First-principles data

gaseous LaCl2(NMe2), name: dichloro(dimethylamido)lanthanum | G0W0@ωB97X-D3(BJ)//ωB97X-D3(BJ) (remark: not checked against measurements) | BE of occupied level 1 (levels counted from the highest, degeneracies grouped): 8.7 eV | BE of occupied level 2 (levels counted from the highest, degeneracies grouped): 10.5 eV | BE of occupied level 3 (levels counted from the highest, degeneracies grouped): 10.9 eV | BE of occupied level 4 (levels counted from the highest, degeneracies grouped): 11.2 eV | BE of occupied level 5 (levels counted from the highest, degeneracies grouped): 11.3 eV | BE of occupied level 6 (levels counted from the highest, degeneracies grouped): 11.4 eV
gaseous c-C4H6F2, name: 1,1-difluorocyclobutane | G0W0@ωB97X-D3(BJ)//ωB97X-D3(BJ) | BE of occupied level 1 (levels counted from the highest, degeneracies grouped): 11.7 eV | BE of occupied level 2 (levels counted from the highest, degeneracies grouped): 12.6 eV | BE of occupied level 3 (levels counted from the highest, degeneracies grouped): 12.6 eV | BE of occupied level 4 (levels counted from the highest, degeneracies grouped): 13.0 eV | BE of occupied level 5 (levels counted from the highest, degeneracies grouped): 14.3 eV | BE of occupied level 6 (levels counted from the highest, degeneracies grouped): 14.6 eV